Calculated properties

Cu₂ZnSnSeTe₃ (Cm, #8); HSE06 hybrid DFT; energy of formation: -0.39 eV per atom
Ca2SnSiAs4 (I-4); DFT (PBEsol); energy of formation: -0.51 eV per atom
LaNi2AsN (Cmcm); DFT-LDA (remark: doubtful: it includes the strain energy of another functional's geometry); energy of formation: -0.88 eV per atom
ZnHg4Se5 (I-4m2); PET-OMAD-S+D3(BJ) (machine-learned potential); energy of formation: -0.21 eV per atom
ZnIn₃SbTe₄ (P1, #1); HSE06 hybrid DFT; energy of formation: -0.44 eV per atom
Hf₃FeCo₂Pt₆ (C2/m, #12); DFT (PBEsol) (remark: doubtful: it relaxed to a cell whose proportions differ from the given one's by over 8%); energy of formation: -0.81 eV per atom
Ti2Nb2CN3 (Imm2); OFR2 (remark: doubtful: it includes the strain energy of another functional's geometry); energy of formation: -1.45 eV per atom
Sc₂AuIn (P4/mmm, #123); BLYP; energy of formation: -0.61 eV per atom
Ir₂Hg₅ (C2/m, #12); r2SCAN meta-GGA; energy of formation: 0.27 eV per atom
Y3GaSe2 (Immm); optB88-vdW (remark: doubtful: it includes the strain energy of another functional's geometry); energy of formation: -1.54 eV per atom
Pt₄Sn (I4/m, #87); HSE06 hybrid DFT; energy of formation: -0.35 eV per atom
Mn8SeTe7 (P3m1); rVV10 (remark: not the ground state; doubtful: it includes the strain energy of another functional's geometry); energy of formation: 0.03 eV per atom